Simulation summary

crystal & space group & system & theory & remark & result \\
\hline
free-standing (101) slab of tetragonal (P42/nmc) Hf$_{0.5}$Zr$_{0.5}$O$_2$ with 6 cation layers & - & indexed on a 3.6 × 3.6 × 5.2 Å cell, Hf and Zr in alternate planes, bare, doped with 1 Ge for Hf per 45 Å² cell, dopants in the second cation layer & r2SCAN+rVV10 & not checked against measurements & mean change on doping in the bond vectors of cation layer 1 (counted from the face near the dopants) 0.37 Å; mean change on doping in the bond vectors of cation layer 2 (counted from the face near the dopants) 0.28 Å; mean change on doping in the bond vectors of cation layer 3 (counted from the face near the dopants) 0.16 Å; mean change on doping in the bond vectors of cation layer 4 (counted from the face near the dopants) 0.06 Å; mean change on doping in the bond vectors of cation layer 5 (counted from the face near the dopants) 0.02 Å; mean change on doping in the bond vectors of cation layer 6 (counted from the face near the dopants) 0.02 Å \\
atomic Mo adsorbed on the Mo/Si-terminated surface of (110)-oriented C11b MoSi$_2$ & - & ideal cut & PBEsol + transition-state theory with r2SCAN vibrations & the same calculation in r2SCAN missed its lab check on pure metals' adatoms; its lowest form is Mo on Si's site plus Si adatom; this ideal face wouldn't be stable in equilibrium; may not be converged with the cell's size & log10 of the surface mass-transport diffusivity δD in cm³/s at 100 °C (along [-110], stoichiometric crystal) -61.3; log10 of the surface mass-transport diffusivity δD in cm³/s at 300 °C (along [-110], stoichiometric crystal) -43.2; log10 of the surface mass-transport diffusivity δD in cm³/s at 400 °C (along [-110], stoichiometric crystal) -38.2 \\
supported Zn_4 cluster on W(110) with a half-monolayer (2×1) adlayer of O in 3-fold hollows & - & lowest heaped or upright form & r2SCAN+rVV10 & - & shortest Zn-Zn distance within the cluster 2.40 Å; shortest distance to a surface O atom 2.09 Å; net Bader charge on the cluster 0.80 e; net Hirshfeld spin moment on the cluster 0.0 μB; adhesion energy against the free cluster frozen in this shape (positive if bound) 4.95 eV \\
3-atom antimony cluster supported on monolayer SnS$_2$ in the 1T phase & - & lowest flat-lying form & r2SCAN+rVV10 & - & shortest Sb-Sb distance within the cluster 2.72 Å; shortest distance to a surface S atom 2.73 Å; net Bader charge on the cluster 0.63 e; net Hirshfeld spin moment on the cluster 0.0 μB; adhesion energy against the free cluster frozen in this shape (positive if bound) 1.08 eV \\
4H-silicon carbide & - & hydrogen-on-carbon substitution, 4H polytype, quasi-cubic (k) C site, charge -1, H relaxed off the site, no free-carrier scattering, 1e20 defects/cm³ & r2SCAN + T-matrix and Boltzmann transport & this method missed its lab check on dopants that give free carriers; the defect's scattering is probably a little low; rough, as a distortion around the defect is nearly unstable & mean phonon-defect scattering rate (2 THz) 15 ns⁻¹; mean phonon-defect scattering rate (3 THz) 520 ns⁻¹; mean phonon-defect scattering rate (4 THz) 130 ns⁻¹; mean phonon-defect scattering rate (6 THz) 160 ns⁻¹; mean phonon-defect scattering rate (8 THz) 120 ns⁻¹; mean phonon-defect scattering rate (12 THz) 140 ns⁻¹ \\
a Si dangling bond (backed by three Si) near the interface of HfO2 on Si(001) & - & 0.7 Å into the Si from interface 2, the lower (001) face of Si against HfO2, total charge 0, reaction: Si-F + H2O → Si-OH + HF & HISS & one path at one site in one model; an end point may not be fully relaxed; more than one step, with one saddle converged; the path dips below its start; not checked against measurements & forward barrier 0.78 eV \\
amorphous ternary oxide containing indium and gallium in a mole ratio of 3 to 1 & - & O atom (bonded to 4 In; 3.15 Å from the defect) at interstitial H (charge -1; as a hydroxyl; nearest metals In at 2.5 Å, In at 2.5 Å, In at 2.8 Å, In at 3.0 Å and In at 3.3 Å) & r2SCAN & not checked against measurements; a learned potential made the glass; it may ionize in a larger cell; metals trap two of the electrons, and in HSE06 such forms are almost never as stable as charge +1; includes a lasting rearrangement of the glass; without the cell's charged background, about 0.2 eV higher per unit of positive charge; with the core hole its sign may differ & initial-state O 1s binding-energy shift (relative to its element's mean in the defect-free film) 0.10 eV; initial-state O 1s binding-energy shift (relative to the same atom without the defect) -0.35 eV \\
H elimination from adsorbed H$_2$O to adsorbed OH on Si-terminated IrSi(011) (lattice axes b < a < c) carrying 15.3 preadsorbed Si/nm² & - & 1.57 nm² cell & harmonic transition-state theory on optB88-vdW//rev-vdW-DF2 & the same calculation in rev-vdW-DF2 missed its lab check on clean surfaces' barriers; the layer is metastable & log10 of the reaction probability per collision from the gas (300 °C) -0.6 \\
a shorted capacitor of polar (Pca21) HfO2 (001) between O-ended IrO2(100) electrodes & - & 8 cation planes thick, rutile IrO2 strained to fit the film, abrupt single-domain model, polarization counted from cubic fluorite, polarized from bottom to top, with one O moved from the film's outermost layer into the electrode at the bottom interface, one per 79 Å², neutral cell, planes counted from the interface that the polarization points away from & r2SCAN+rVV10 & not checked against measurements; the electrode is strained by up to 5.1%; the film became distorted at an interface & density of states at the Fermi level in cation plane 1 0.057 per eV per cation; density of states at the Fermi level in cation plane 2 0.0020 per eV per cation; density of states at the Fermi level in cation plane 3 0.00022 per eV per cation; density of states at the Fermi level in cation plane 4 1.7e-05 per eV per cation; density of states at the Fermi level in cation plane 5 1.6e-05 per eV per cation; density of states at the Fermi level in cation plane 6 0.00018 per eV per cation \\
Al(C$_2$H$_5$)I adsorbed on the Al/Cu-terminated (001) surface of η2-CuAl, indexed with b < c < a & - & - & rev-vdW-DF2 & - & Al-I bond length within the adsorbate 2.71 Å \\
gallium nitride (GaN) & - & nitrogen-site vacancy adjacent to an oxygen-on-nitrogen substitution, charge +1, spin 1/2, about Cs symmetry, nucleus: Ga with 3 N at 1.94 to 1.97 Å, 3.12 Å from the atom with the most spin, mean of 2 alike & DD-PBE0 on HSE06 geometries & - & quadrupole coupling eQVzz/h of ⁶⁹Ga 35.5 MHz; net spin on the atom (in its Voronoi cell) 0.145 electrons \\
alpha-aluminum oxide & R$\bar{3}$c & vanadium-on-aluminum substitution, charge 0, spin 1, about C3 symmetry, nucleus: O with 3 Al at 1.85 to 1.99 Å and 1 V at 2.03 Å, 2.03 Å from the atom with the most spin, mean of 3 alike & r2SCAN on HSE06 geometries & - & quadrupole coupling eQVzz/h of ¹⁷O 2.35 MHz; net spin on the atom (in its Voronoi cell) 0.016 electrons \\
clean (100) surface of nickel & - & etch step CF4(g) → CF3 (on 3 Ni) + F (on 2 Ni) (CF4 breaking its C-F bond), 0.96 nm² cell & r2SCAN+rVV10 & - & F-C distance at the transition state (a bond that the reaction breaks) 1.94 Å; lower bound on the transition state's imaginary frequency 365 cm-1 \\
SiClN(C(CH$_3$)(NCH$_3$))(CH$_3$)* → Me-amd* + SiCl* on the Co/Si-terminated CoSi$_2$(110) surface & - & Me-amd: N,N'-dimethylacetamidinate & rev-vdW-DF2 & - & N-Si distance in the transition state (breaking bond) 2.18 Å; magnitude of the transition state's imaginary frequency (rigid slab) 131 cm-1; net Bader charge on the adsorbate in the transition state -0.54 e; zero-point correction to the forward barrier 0.01 eV \\
reaction [Ti(PO$_4$)(OH)$_3$(H$_2$O)]²⁻ + H$_3$PO$_4$ ⇌ [Ti(HPO$_4$)$_2$(OH)$_2$(H$_2$O)]²⁻ + H$_2$O in aqueous solution & - & ligand, in any protonation state: phosphate & ωB97M-V/C-PCM//B3LYP-D4 with no outer waters & not checked against measurements, and ωB97M-V/SMD's mean absolute error on binding constants is 9.3 log units & log10 of the equilibrium constant at 25 °C 15.9 \\
TaBr$_5$* → TaBr$_4$* + Br* on I-precovered, Si-terminated TaSi$_2$(10$\bar{1}$2) (6.5 I/nm²) & - & 1.53 nm² cell & harmonic transition-state theory on RPBE//rev-vdW-DF2 & the surface itself rearranges; an adsorbed state may be short-lived; the layer rearranges into a higher form than its reference, and a lower one may exist; the search may have missed a lower arrangement of the layer; only an estimate, as no saddle converged; may be too fast, as any rise to the separated fragments isn't counted; the reactant is unbound in this method, so this means little & log10 of the forward rate constant in s⁻¹ (200 °C) -6.8; log10 of the forward rate constant in s⁻¹ (300 °C) -3.4; log10 of the forward rate constant in s⁻¹ (400 °C) -1.0 \\
O interstitial in amorphous InGaZnO$_4$ & - & at a site where it rests at charge 0 as a peroxide ion, with O bonded to Ga at 1.87 Å, Zn at 2.24 Å, and O bonded to Zn at 2.02 Å, Zn at 2.17 Å, In at 2.31 Å & r2SCAN & a learned potential made the glass; not checked against measurements, and a related check on crystals missed; a single hole may be bound too weakly; one site in one model; includes a lasting rearrangement of the glass & transition level below conduction band (0/-1) 0.80 eV; transition level above valence band (0/-1) 0.74 eV \\
N diffusion along the coincidence interface of W(001) with TiN(001) & - & matched at 8:9 surface cells, rotated by 45°, TiN strained by -0.2% and -0.2% & RPBE & the same calculation in r2SCAN missed its lab check; an idealized interface; metastable, as the host can rebuild around the defect & energy of the substitutional N above the most stable state of N there 0.86 eV \\
Hf(NH$_3$)I$_3$* fragmentation step giving HfI$_3$* + NH$_3$* on a HfN(100) slab with an Hf/N mixed termination & - & - & harmonic transition-state theory on r2SCAN+rVV10//rev-vdW-DF2 & the same calculation in rev-vdW-DF2 missed its lab check on barriers; a lower minimum than the products' lies just after the saddle & log10 of the backward rate constant in s⁻¹ (300 °C, per site at unit coverages) 7.1 \\
adsorbate-free monoclinic ZrO$_2$($\bar{1}$11) & - & band of the Mo-O stretch of O bonded to Mo and Zr (the higher in wavenumber of 2 such; one mode per cell) at the reacting site after the step MoO2Cl2 → MoO2Cl* + Cl*, 1.3 nm² cell & r2SCAN+rVV10 & such values missed their lab check in r2SCAN+rVV10; the product may have lower forms & harmonic wavenumber 926 cm-1 \\
HfO$_2$ with the monoclinic P21/c structure and dual cation substitution by Sc (12.5%) and W (6.25%) & - & stress-free, one quasi-random Hf26Sc4W2O64 cell & r2SCAN+rVV10 & not checked against measurements & shortest edge of the pseudocubic cell 5.073 Å; middle edge of the pseudocubic cell 5.168 Å; longest edge of the pseudocubic cell 5.239 Å \\
amorphous Si$_3$N$_4$ substrate covered with NH$_2$ at 4.3 per nm² and NH at 4.3 per nm² & - & etch step (*N)2(*NH)Si(OH) + H2O(g) → (*N)(*NH)Si(OH)2 + *NH (H2O breaking the Si-N back bond (to *N), with a neighbouring group of the surface as the proton's relay), at the Si that starts bonded to O at 1.64, N at 1.71, N at 1.79 and N at 1.86 Å, whose 1.86 Å bond breaks, 1.16 nm² cell & HSE06-D3(BJ)//r2SCAN+rVV10 & not checked against measurements; one patch of a glass that a learned potential made; one site of one small amorphous model; the surface is metastable, as it has a lower form & adsorption energy before reaction (negative if bound) -0.68 eV \\
interstitial O near the interface of amorphous ZrO2 on amorphous Al2O3 & - & 1.2 Å into the amorphous Al2O3 from interface 2, bonded to 1 Al + 1 O + 1 Zr at charge 0, bonded to 2 Al + 1 Zr at charge -2, Fermi level at the VBM of amorphous ZrO2, against O2 molecules & HSE06 & one site in one model; not checked against measurements & formation energy (charge 0) 0.60 eV; formation energy (charge -1) 3.20 eV \\
HfZrO4 & Pc & Al on Zr's site next to W on Hf's site, polar orthorhombic phase, Hf and Zr in alternate (001) planes, charge +1, atom: W with 7 O at 1.85 to 2.24 Å, part of the defect & HSE06 ΔSCF on r2SCAN geometries & such values missed their lab check, which had only other elements & core-level W 4f binding-energy shift (relative to W on Hf's site at charge +2) -0.32 eV \\